Computed values

Calculations on Si occupying Mo sites at the coincidence-lattice interface of tetragonal MoSi2(110) against Ti-terminated TiN(111) (substituting for Mo 1.0 Å from the interface plane, one antisite atom per 0.71 nm², matched at 4:9 surface cells, rotated by 0.1°, TiN strained by 0.9% and 0.6%) with r2SCAN (remark: not checked against measurements; an idealized interface, with no sites tried inside the TiN) yield an impurity segregation energy with respect to a substitutional lattice site in bulk MoSi2 (negative if bound) of -2.22 eV.

With r2SCAN, we obtain for Ti on the Si site at the (103)[010] symmetric tilt grain boundary in C11b MoSi2 (one solute atom per 0.99 nm²) (remark: not checked against measurements) an impurity segregation energy at the most favourable site with respect to a substitutional lattice site in bulk MoSi2 (negative = exothermic) of -1.50 eV.